At the r2SCAN level, ordered MoSe₁.₅Te₀.₅ (space group #156) (24% unlike-species pairs, P3m1 ordering) (remark: doubtful: it includes the strain energy of another functional's geometry) shows an energy relative to the P3m1 order with 6% unlike pairs of 0.011 meV/atom. According to rSCAN, WMoN2 (space group P3m1) (P3m1 order with 12% unlike pairs) (remark: doubtful: it includes the strain energy of another functional's geometry) has an energy relative to the P3m1 order with 6% unlike pairs of 21.05 meV/atom.